the aqueous cleavage of the Si-O bond of Si(C(CH3)3)(OH)2-OSiH3 (a cluster model of a low-k film or a silane's monolayer) by OH⁻, 3 further explicit waters, etchant at 1 mol/L, associative path | ωB97M-V/C-PCM//B3LYP-D4 (remark: this method missed its lab check) | Gibbs free energy of association of the separated reactants into the reactant complex at 25 °C: -14.4 kJ mol⁻¹ | Gibbs free energy of the first transition state (Si-O bond formation) relative to the separated reactants at 25 °C: 56.5 kJ mol⁻¹ | ΔG(separated reactants → intermediate adduct) at 25 °C: 34.8 kJ mol⁻¹ | G_rel(TS2) at 25 °C (Si–O bond rupture, isolated reactants = 0): 48.7 kJ mol⁻¹ | relative Gibbs energy of the post-reaction complex (25 °C, separated reactants as zero): -15.9 kJ mol⁻¹
Si–N bond cleavage in Si(OH)3-NHCH3 (a cluster model of SiCN) by HF2⁻ in aqueous solution, microsolvated by 3 extra waters, 1 mol/L etchant, associative route | PBE0-D3(BJ)/SMD//B3LYP-D4 (remark: this method missed its lab check) | Gibbs free energy of association of the separated reactants into the reactant complex at 25 °C: -8.0 kJ mol⁻¹ | Gibbs free energy of the first transition state (Si-F bond formation) relative to the separated reactants at 25 °C: 25.0 kJ mol⁻¹ | ΔG(separated reactants → intermediate adduct) at 25 °C: -27.5 kJ mol⁻¹ | G_rel(TS2) at 25 °C (Si–N bond rupture, isolated reactants = 0): -16.1 kJ mol⁻¹ | relative Gibbs energy of the post-reaction complex (25 °C, separated reactants as zero): -57.4 kJ mol⁻¹